Calculated properties

Q: What does PW6B95-D3(BJ)//ωB97X-D3(BJ) give for the gas-phase insertion Pt(CH3)2(cod) + SiF2 → Pt(SiF2CH3)(CH3)(cod) (cod: 1,5-cyclooctadiene) (remark: the same calculation in ωB97M-V missed its lab check on transition metals' reaction enthalpies)?
A: The enthalpy change from reactants to products at 298 K is -256.0 kJ/mol.

Task: estimate the PW6B95-D3(BJ)//ωB97X-D3(BJ) result for the gas-phase reaction HfCpCl3 + Si(NH2)(OSiH3)3 → Hf(NH2)CpCl2 + SiCl(OSiH3)3 (second reactant: a molecular model of an amino group on oxide; surface modeled: silicon oxynitride) (remark: not checked against measurements).
Answer: enthalpy change from reactants to products at 298 K 56.6 kJ/mol

Q: What does RPBE//PBE0-D3(BJ) give for the gas-phase reaction SiH3OC(CF3)(CHC(CF3)(O)) → Hhfac + SiH2 (Hhfac: hexafluoroacetylacetone (enol)) (remark: not checked against measurements)?
A: The molar enthalpy of reaction at 298 K is 235.1 kJ/mol.

Q: What does r²SCAN-D4//ωB97X-D3(BJ) give for the gas-phase formation of Mo(NH2NH)F5 and HF from MoF6 and N2H4 by protonolysis (remark: the same calculation in ωB97M-V missed its lab check on transition metals' reaction enthalpies)?
A: The enthalpy change from reactants to products at 298 K is -21.0 kJ/mol.